First-principles data

α-cristobalite SiO₂(101) with a single-silanol density of 4.9 nm⁻², band of the Hf-O stretch of O bonded to Hf and Zn (mixed with the motion of the slab's own bonds; one mode per cell) at the reacting site after the step Zn-O-H* + Hf(NMe2)4 → Zn-O-Hf(NMe2)3* + HNMe2 (earlier: ZnMe2 binds at O-H and loses Me as CH4, then H2O replaces the grafted group's Me with OH, releasing CH4), 1.6 nm² cell
functional: PBEsol
remark: such values missed their lab check in r2SCAN+rVV10; the product may have lower forms; less sure, as it couples to atoms that were held
harmonic wavenumber: 725 cm-1